DFT results

Compound; Space group; System; Method; Remark; Result
rutile TiO2; -; (110) film strained 50% of the way to the lattice of MoO2, space group Imma, the ideal rutile cell's axes a ≤ b; DFT (LDA); not checked against measurements; "unit-cell dimension a 4.633 Å; b lattice parameter 4.633 Å; unit-cell edge length c 2.838 Å; V/f.u. 30.46 Å3; maximum deviation of the cell angles from 90° 1.2 degrees"
AlN in the flat-layer P6_3/mmc-type hexagonal structure (planarity imposed), with B on 16.7% and Y on 16.7% of cation sites; -; stress-free, one quasi-random Al32B8Y8N48 cell; DFT (LDA); not checked against measurements; "a-axis length 3.359 Å; cell parameter c 4.389 Å"
cadmium-doped wurtzite ZnO (50% of cation sites); -; stress-free, one quasi-random Zn24Cd24O48 cell; DFT-r2SCAN; not checked against measurements; "a-axis length 3.430 Å; cell parameter c 5.430 Å"
polar orthorhombic (Pca21) Hf0.5Zr0.5O2 with Mg on 3.12% of the cation sites and compensating vacancies on 1.56% of the O sites; -; (111) film at -1% biaxial strain, one quasi-random Zr16Hf15MgO63 cell; DFT-r2SCAN; not checked against measurements; "a-axis length 5.235 Å; unit-cell parameter b 5.040 Å; cell parameter c 5.071 Å"
perovskite-structured SrTiO3; -; (111) film clamped to the lattice of SrIrO3, space group Cc, pseudocubic axes a ≤ b ≤ c; DFT (LDA); not checked against measurements; "unit-cell dimension a 3.869 Å; b lattice parameter 3.871 Å; unit-cell edge length c 3.871 Å; V/f.u. 57.96 Å3; mean metal–anion–metal bridging angle between octahedra 170.1 degrees; maximum deviation of the cell angles from 90° 0.7 degrees"
Mg-Hf codoped zincblende AlN with 25% and 25% of the cations replaced, respectively; -; stress-free, one quasi-random Al24Mg12Hf12N48 cell; DFT (LDA); not checked against measurements; a-axis length 4.555 Å
Ru2Si; Pnma; axes b < a < c; DFT-r2SCAN; -; "unit cell dimension a 5.265 Å; b-axis lattice constant 4.005 Å; cell parameter along the c axis 7.392 Å"
random wurtzite Ga0.833Sc0.167N alloy; -; -; DFT-r2SCAN; -; "cell parameter a 3.242 Å; lattice constant c 5.206 Å; mean d(Ga-N) 1.956 Å; mean d(N-Sc) 2.073 Å"
polar orthorhombic (Pca21) Hf0.5Zr0.5O2 with Ba on 3.12% of the cation sites and compensating vacancies on 1.56% of the O sites; -; (111) film at -1% biaxial strain, one quasi-random Zr16Hf15BaO63 cell; DFT (LDA); not checked against measurements; "a-axis length 5.194 Å; unit-cell parameter b 4.983 Å; cell parameter c 5.018 Å"
tetragonal intermetallic Sc3MgRu2; P4/mmm, No. 123; -; DFT-r2SCAN; -; "unit cell dimension a 3.2407 Å; cell parameter along the c axis 10.7949 Å"
boron-doped wurtzite GaN (8.33% of cation sites); -; (0001) film at -3% biaxial strain, one quasi-random Ga44B4N48 cell; DFT-PBEsol; not checked against measurements; "a-axis length 3.036 Å; cell parameter c 5.179 Å"
scandium-doped wurtzite GaN (25% of cation sites); -; (0001) film at +1% biaxial strain, one quasi-random Ga36Sc12N48 cell; r²SCAN+rVV10; not checked against measurements; "a-axis length 3.300 Å; cell parameter c 5.145 Å"
wurtzite AlN with Mg on 12.5% of the cation sites and Zr on 12.5% of the cation sites, with the dopants filling adjacent basal planes in turn; -; stress-free, Al36Mg6Zr6N48 cell; DFT (LDA); not checked against measurements; "a-axis length 3.160 Å; cell parameter c 5.101 Å"
Pca2₁ ZrO2 with La on 6.25% and Ta on 6.25% of the cation sites; -; (001) film at -2% biaxial strain, one quasi-random Zr28La2Ta2O64 cell; DFT (LDA); not checked against measurements; "a-axis length 5.125 Å; unit-cell parameter b 4.951 Å; cell parameter c 5.144 Å"
oxygen-doped wurtzite Al0.67Sc0.33N (6.25% of the anion sites) with 2.08% compensating cation vacancies; -; stress-free, one quasi-random Al31Sc16N45O3 cell; DFT-HSE06; not checked against measurements; "a-axis length 3.264 Å; cell parameter c 5.000 Å"
perovskite AgTaO3; -; stress-free, space group R-3c, pseudocubic axes a ≤ b ≤ c; r²SCAN+rVV10; -; "unit-cell dimension a 3.916 Å; b lattice parameter 3.916 Å; unit-cell edge length c 3.917 Å; V/f.u. 60.05 Å3"